Calculated properties

InGaZnO4 in the amorphous state, O atom (neighbours Ga at 1.84 Å (which has 4 O), Zn at 1.89 Å (2 O), Zn at 1.98 Å (4 O); 3.25 Å from the defect) at an O vacancy holding one H (charge +1; as H on metal; the missing O was bonded to 1 Ga and 2 Zn; nearest metals Zn at 1.8 Å, Zn at 2.6 Å, Ga at 3.5 Å, Zn at 3.6 Å and Zn at 3.6 Å) by r²SCAN (remark: not checked against measurements; a learned potential made the glass; includes a lasting rearrangement of the glass; without the cell's charged background, about 0.2 eV higher per unit of positive charge; with the core hole its sign may differ) => initial-state contribution to the O 1s binding energy shift from the average over O atoms in the defect-free film 0.54 eV, O 1s binding energy shift in the initial-state approximation, relative to the same atom without the defect 0.72 eV